{"compound": "InGaZnO₄ (amorphous, quench rate = 3 K/ps)", "system": "Ga atom (bonded to 5 O at 1.89 to 2.04 Å), sample 3, generated by quenching, no defect introduced", "method": "LAK on r2SCAN geometries", "remark": "such values missed their lab check; a learned potential made the glass; the sign means little, as η is near 1", "quadrupole coupling C_Q of ⁷¹Ga [MHz]": -8.5}